{"compound": "bare θ-TaN(0001), ending in Ta", "system": "surface Ta atom (bonded to H and 3 N, and to C of the adsorbate; level with the adsorbate-free surface's top heavy atom; one of 2 alike) beside reacted EtSH (split into C2H5 (on Ta), S (on Ta) and H (on Ta)), at a coverage of 1.12/nm²", "method": "r2SCAN on r2SCAN+rVV10 geometries", "remark": "the surface is metastable, as it has a lower form; other products may be lower", "atoms-in-molecules (AIM) charge on Ta in the ground state [e]": 1.01, "Bader charge of Ta with the core hole (hole charge included) [e]": 0.33, "spread of the Ta 4f7/2 initial-state shifts across like atoms (highest minus lowest) [eV]": 0.30}
{"compound": "uncovered (110) face of tantalum", "system": "surface Ta atom (bonded to H and 10 Ta, and to Si of the adsorbate; 0.1 Å above the adsorbate-free surface's top heavy atom) beside the adsorbed product of the step SiH2Cl* → SiH2* + Cl* (earlier: SiH2Cl2 dissociates at its bond to Cl), at a coverage of 0.81/nm²", "method": "r2SCAN on r2SCAN+rVV10 geometries", "remark": "the product may have lower forms", "atoms-in-molecules (AIM) charge on Ta in the ground state [e]": 0.30, "Bader charge of Ta with the core hole (hole charge included) [e]": -0.47}
{"compound": "Mo3Al", "space_group": "#223", "system": "Ta substitutional on Al", "method": "r²SCAN", "partial charge on tantalum from Bader analysis [e]": 0.58, "μ(Ta) [μB]": 0, "relaxation volume [Å^3]": 5.9, "d_min(Ta-Mo) [Å]": 2.80}